At the r2SCAN on HSE06 geometries level, B on C's site next to P on Si's site in 3C-SiC [F-43m] (3C polytype, charge +1, spin 1/2, about Cs symmetry, nucleus: C with 4 Si at 1.88 to 1.89 Å, 3.08 Å from the atom with the most spin, mean of 2 alike) (remark: probably depends on the cell's size) shows an atomic spin population (Voronoi partitioning) of 0.023 electrons.

According to r2SCAN on HSE06 geometries, the complex formed by an yttrium atom occupying a hafnium lattice site and an yttrium atom occupying a hafnium lattice site (YHf–YHf) in hafnium(IV) silicate [I4₁/amd] (charge 0, spin 1, about C2h symmetry, nucleus: Hf with 8 O at 2.10 to 2.30 Å, 4.14 Å from the atom with the most spin, mean of 2 alike) has an atomic spin population (Voronoi partitioning) of -0.001 electrons.

At the HSE06 level, Ni on B's site in BN [F-43m] (charge 0, spin 3/2, about Td symmetry, nucleus: Ni with 4 N at 1.79 Å, part of the defect and with the most spin) shows an atomic spin population (Voronoi partitioning) of 1.835 electrons, a spin-up minus spin-down s occupation in the atom's PAW sphere of -0.001 electrons, a l = 1 component of the spin population in the atom's PAW sphere of 0.120 electrons and a d-projected spin magnetization within the atom's PAW sphere of 1.623 electrons.

According to HSE06, the complex formed by a lanthanum-site vacancy and a hafnium atom occupying a lanthanum lattice site (VLa–HfLa) in A-lanthanum(III) oxide (charge -3, spin 1/2, about C1 symmetry, nucleus: La with 7 O at 2.32 to 2.76 Å, 3.86 Å from the atom with the most spin) (remark: not fully relaxed; probably depends on the cell's size) has an atomic spin population (Voronoi partitioning) of 0.005 electrons, a d-projected spin magnetization within the atom's PAW sphere of 0.003 electrons and an atomic f spin population ρf (PAW sphere) of 0.002 electrons.

According to r2SCAN on HSE06 geometries, Al on Si's site next to interstitial H in ZrSiO4 [I41/amd] (charge -1, spin 1/2, about C1 symmetry, nucleus: O with 1 Si at 1.61 Å and 2 Zr at 2.17 to 2.19 Å, 2.17 Å from the atom with the most spin) (remark: this charge is never the stable one) has an atomic spin population (Voronoi partitioning) of 0.035 electrons.

At the DD-PBE0 on HSE06 geometries level, the complex formed by a zinc atom occupying a gallium lattice site and a gallium antisite on the arsenic site (ZnGa–GaAs) in gallium monoarsenide (charge 0, spin 1/2, about Cs symmetry, nucleus: Ga with 4 As at 2.45 to 2.46 Å, 6.16 Å from the atom with the most spin, mean of 2 alike) (remark: probably depends on the cell's size) shows an atomic spin population (Voronoi partitioning) of 0.016 electrons.

According to HSE06, a mercury atom occupying a silicon lattice site (HgSi) in beta-trisilicon tetranitride (charge -3, spin 1/2, about Cs symmetry, nucleus: Hg with 3 N at 2.21 to 2.42 Å, part of the defect and with the most spin) (remark: this charge is never the stable one) has an atomic spin population (Voronoi partitioning) of 0.457 electrons, a spin-up minus spin-down s occupation in the atom's PAW sphere of 0.262 electrons, a l = 1 component of the spin population in the atom's PAW sphere of 0.064 electrons and a d-projected spin magnetization within the atom's PAW sphere of 0.002 electrons.

According to HSE06, the complex formed by an oxygen atom occupying a phosphorus lattice site and an oxygen atom occupying a phosphorus lattice site (OP–OP) in indium monophosphide (charge +1, spin 1/2, about Cs symmetry, nucleus: P with 4 In at 2.56 Å, 6.53 Å from the atom with the most spin, mean of 2 alike) (remark: this charge is never the stable one) has an atomic spin population (Voronoi partitioning) of 0.011 electrons, a spin-up minus spin-down s occupation in the atom's PAW sphere of 0.001 electrons and a l = 1 component of the spin population in the atom's PAW sphere of 0.006 electrons.

At the PBEsol on HSE06 geometries level, the complex formed by an interstitial fluorine atom and a boron atom occupying a germanium lattice site (Fᵢ–B_Ge) in zinc-blende Si₀.₅Ge₀.₅ (an ordered alloy, charge -1, spin 1/2, about Cs symmetry, nucleus: F with 1 Si at 1.65 Å, part of the defect, 2.24 Å from the atom with the most spin) (remark: this charge is never the stable one; probably depends on the cell's size) shows an atomic spin population (Voronoi partitioning) of 0.028 electrons.

At the r2SCAN on HSE06 geometries level, the complex formed by an oxygen-site vacancy and a tungsten atom occupying a hafnium lattice site (VO–WHf) in monoclinic hafnium dioxide (charge 0, spin 1, on the O site with 4 Hf at a mean 2.20 Å, about C1 symmetry, nucleus: W with 6 O at 2.06 to 2.19 Å, part of the defect and with the most spin) shows an atomic spin population (Voronoi partitioning) of 1.552 electrons.

At the PBEsol on HSE06 geometries level, the complex formed by an interstitial chromium atom and indium at a substitutional site (Crᵢ–In_Si) in elemental silicon (charge +1, spin 2, about Cs symmetry, nucleus: In with 4 Si at 2.45 to 2.68 Å and 1 Cr at 2.61 Å, part of the defect, 2.61 Å from the atom with the most spin) shows an atomic spin population (Voronoi partitioning) of 0.011 electrons.

According to DD-PBE0 on HSE06 geometries, Bi on Y's site in cubic Y2O3 [Ia-3] (charge +1, spin 1/2, on the Y site with 6 O at a mean 2.28 Å, about S6 symmetry, nucleus: Y with 6 O at 2.22 to 2.37 Å, 3.55 Å from the atom with the most spin, mean of 6 alike) (remark: this charge is never the stable one) has an atomic spin population (Voronoi partitioning) of 0.002 electrons.

At the DD-PBE0 on HSE06 geometries level, a ruthenium atom occupying a tin lattice site (RuSn) in rutile tin(IV) oxide (charge 0, spin 1, about D2h symmetry, nucleus: Sn with 6 O at 2.05 to 2.10 Å, 3.7 Å from the atom with the most spin, mean of 4 alike) shows an atomic spin population (Voronoi partitioning) of 0.003 electrons.

At the HSE06 level, the complex formed by a scandium atom occupying a hafnium lattice site and a nitrogen atom occupying an oxygen lattice site (ScHf–NO) in ordered Hf₀.₅Zr₀.₅O₂ [Pc] (polar orthorhombic phase, Hf and Zr in alternate (001) planes, charge +1, spin 1/2, on the O site with 2 Hf and 1 Zr at a mean 2.11 Å, about C1 symmetry, nucleus: Hf with 7 O at 2.08 to 2.29 Å, 3.1 Å from the atom with the most spin) shows an atomic spin population (Voronoi partitioning) of 0.009 electrons, a spin-up minus spin-down s occupation in the atom's PAW sphere of 0.001 electrons, a l = 1 component of the spin population in the atom's PAW sphere of 0.001 electrons and a d-projected spin magnetization within the atom's PAW sphere of 0.007 electrons.

At the DD-PBE0 on HSE06 geometries level, the complex formed by a native oxygen interstitial and a niobium atom occupying a zirconium lattice site (Oᵢ–Nb_Zr) in monoclinic zirconium oxide [P2₁/c] (charge -2, spin 1/2, about C1 symmetry, nucleus: Zr with 8 O at 2.08 to 2.52 Å, 3.39 Å from the atom with the most spin) shows an atomic spin population (Voronoi partitioning) of 0.005 electrons.

According to r2SCAN on HSE06 geometries, a silicon atom occupying an aluminum lattice site (SiAl) in theta-aluminium oxide (charge 0, spin 1/2, on the Al site with 4 O at a mean 1.77 Å, about C1 symmetry, nucleus: Si with 4 O at 1.69 to 1.75 Å, part of the defect and with the most spin) (remark: this charge is never the stable one) has an atomic spin population (Voronoi partitioning) of 0.369 electrons.